formula & system & functional & remark & q(EF = E_VBM), a-Si3N4 [e] & charge state of lowest formation energy at the conduction band minimum of amorphous Si3N4 [e] \\
\hline
an N dangling bond (backed by two Si) near the interface of SiO2 on Si3N4 & 5.1 Å into the amorphous Si3N4 from interface 1 & DFT (r2SCAN) & one site in one model; shallow levels aren't counted & 0.00 & -3 \\